Calculated properties

formula	symmetry	system	method	remark	result
MgCdSSe	P3m1, trigonal	(0001) in-plane biaxial strain of +3%, no out-of-plane cell relaxation	GGA-PBEsol	-	calculated E_gap 1.19 eV
TaNi₅Al₄	P4/mmm, tetragonal	-	GGA-PBEsol	-	E_f -0.58 eV/atom
Zr₂AuAg	P4mm, tetragonal	-	TM	-	DOS within ~0.2 eV of E_F 0.550 states/eV per atom; Fermi velocity averaged over the Fermi surface 4.736 10⁵ m/s
TaWTi2C4	P3m1	-	PET-OMat-S (machine-learned potential)	doubtful: the cell is unstable against strain in DFT	modulus of rigidity (Hill average) 77.30 GPa; Young's modulus E in the Hill approximation 211.0 GPa; single-crystal elastic constant C11 464.3 GPa; single-crystal elastic constant C12 139.6 GPa; single-crystal elastic constant C13 124.0 GPa; single-crystal elastic constant C33 665.7 GPa